First-principles data

GaN(10-10):NH2,H (one NH2 per top Ga, one H per top N) + 1.0 HF nm⁻², reaction HF(g) → HF(surface, split or whole), 0.99 nm² cell
functional: r2SCAN+rVV10
remark: not checked against measurements
mean reaction energy (from zero up to this coverage): -1.42 eV

O adsorbed at 7.2 per nm² on H-terminated Ge(111) (one H on each top Ge), reaction H2O(g) → O(surface) + H2(g), 1.25 nm² cell
functional: rev-vdW-DF2//r2SCAN+rVV10
remark: r2SCAN+rVV10 missed its lab check on metals
mean reaction energy (from zero up to this coverage): -0.11 eV

Si(111), with one H on each top Si atom, after adsorbing 3.5 H per nm², reaction 1/2 H2(g) → H(surface), 1.15 nm² cell
functional: HSE06//r2SCAN+rVV10
remark: r2SCAN+rVV10 missed its lab check on metals; a rebuilt layer, which a real surface needn't reach
mean reaction energy (from zero up to this coverage): 0.17 eV
mean reaction energy (from 1.7 per nm² up to this coverage): 0.04 eV

Ag(111) slab, initially bare, with O surface coverage of 13.9 atoms per square nanometre, reaction 1/2 O2(g) → O(surface), 0.86 nm² cell
functional: rev-vdW-DF2//r2SCAN+rVV10
remark: r2SCAN+rVV10 missed its lab check; a rebuilt layer, which a real surface needn't reach
mean reaction energy (from zero up to this coverage): -0.41 eV
mean reaction energy (from 10.4 per nm² up to this coverage): -0.31 eV

hexagonal La2O3(0001) + 7.5 HF/nm² (adsorbed on the bare surface), reaction HF(g) → HF(surface, split or whole), 1.20 nm² cell
functional: RPBE//r2SCAN+rVV10
remark: not checked against measurements; a rebuilt layer, which a real surface needn't reach
mean reaction energy (from zero up to this coverage): -2.03 eV
mean reaction energy (from 5.8 per nm² up to this coverage): -2.06 eV

4H-SiC(11-20) with 1.9 F per nm² adsorbed onto the initially bare surface, reaction HF(g) → F(surface) + 1/2 H2(g), 1.07 nm² cell
functional: r2SCAN+rVV10
remark: this method missed its lab check on metals
mean reaction energy (from zero up to this coverage): -1.97 eV

initially bare α-quartz SiO2(0001), closed by siloxane bridges, after replacing 3.5 O per nm² by 2 F each, reaction O(surface) + 2 HF(g) → 2 F(surface) + H2O(g), 1.44 nm² cell
functional: rev-vdW-DF2//r2SCAN+rVV10
remark: not checked against measurements; a rebuilt layer, which a real surface needn't reach
mean reaction energy (from 2.8 per nm² up to this coverage): -1.65 eV